| crystal | space group | system | method | mean nearest-neighbour distance [Å] | film thickness measured between the outermost atomic centers [Å] | closest atom–atom distance [Å] |
|---|---|---|---|---|---|---|
| Mg2AgGaSe4 | I-42m, tetragonal | (100) facet, 14.9-Å-thick slab | HSE06 | 2.452 | 15.30 | 2.326 |
| In3Ga2PSb4 | Imm2, orthorhombic | (010) facet, 8.8-Å-thick slab | r2SCAN | 2.670 | 7.908 | 2.494 |
| Pt2AuZn6 | C2/m | (010) surface, 3.8 Å film | r2SCAN | 2.554 | 3.207 | 2.521 |
| Ca2PdAu | Fm-3m, cubic | (110) facet, 7.5-Å-thick slab | r2SCAN | 2.998 | 5.104 | 2.888 |
| FeBi2HfO6 | P2_1/c, monoclinic | (010) facet, 9.0-Å-thick slab | HSE06 | 2.057 | 8.016 | 1.932 |
| VW2GeSi5 | I4mm, tetragonal | (110) facet, 4.5-Å-thick slab | r2SCAN | 2.502 | 3.058 | 2.383 |
| SnHgS2 | P-1, triclinic | (010) facet, 10.4-Å-thick slab | r2SCAN | 2.639 | 10.03 | 2.444 |
| Ce2Ni2Sn | Immm, orthorhombic | (010) facet, 11.5-Å-thick slab | PBEsol | 2.567 | 9.904 | 2.279 |